Y-Au-Ga-Al compound YAu4GaAl2 [R-3m]
functional: r²SCAN
width of the energy range where the principal components of Re ε differ in sign: 0.00 eV
mean interband ε″ (800–2500 nm): 40

Sm(HCO2)3 [R3m]
functional: r²SCAN
shear modulus: 35.5 GPa
Young's modulus of elasticity: 94.0 GPa
Poisson's coefficient ν: 0.32
mass density: 3.70 g/cm3
bulk modulus: 87.7 GPa
Ranganathan–Ostoja-Starzewski anisotropy index: 0.37

La-Ru-Cu compound La4RuCu3 [P4/mmm]
functional: r²SCAN
Ru-site Vzz: 1.59 ×10²¹ V/m²
quadrupole asymmetry parameter for ruthenium: 0.00
magnitude of CQ(Ru): 17.7 MHz
position of the highest-frequency peak in the ruthenium NQR spectrum: 5.31 MHz

ZnGa2Te2S2 [P1]
functional: r2SCAN+rVV10
conduction-band effective mass: 0.24 m_0

Zr2TiBi [P4/mmm]
functional: r²SCAN
6p-projected electron count per Bi site in the occupied bands: 3.6
Bi 6p-band center vs. EF (occupied states): -3.61 eV

scandium nickel silicide ScNi4Si [Cmmm]
functional: r²SCAN
D(EF): 0.62 per eV per atom

CaAg2F8 [I422]
functional: r²SCAN
energy above hull (E_hull): 6 meV/atom
cohesive energy of the solid: 3.39 eV/atom
mass density: 4.24 g/cm3

thallium lead tin fluoride Tl2PbSnF6 [P1]
functional: r²SCAN
2p-projected electron count per F site in the occupied bands: 5.6
barycentre of the filled part of the F 2p band referenced to the valence band edge Ev: -3.81 eV

BaCuBSe3 [C2/m]
functional: r2SCAN+rVV10
ΔE(VB1–VB2): 0.01 eV

MoO3 [Pc]
functional: r2SCAN+rVV10
mean net atomic charge of Mo from Bader analysis: 2.83 e
mean net atomic charge of O from Bader analysis: -0.94 e

barium gold indium germanide Ba2Au3InGe4 [P-4m2]
functional: r²SCAN
unscreened Drude plasma frequency ħω_p: 4.07 eV
lowest of the three principal unscreened plasma energies: 2.45 eV
first (lowest) plasmon energy: 11.88 eV
solar absorptance of an opaque sample: 42 %
luminous transmittance of a 10 nm thick film: 25 %
width of the energy range where the principal components of Re ε differ in sign: 0.00 eV

ZnB9N [R-3m]
functional: r²SCAN
ΔE(VB1–VB2): 1.02 eV